Computed values

monoclinic Na3GeTaSi3O12 [Cc] was studied in HSE, where its volume equals 12 Å3/atom.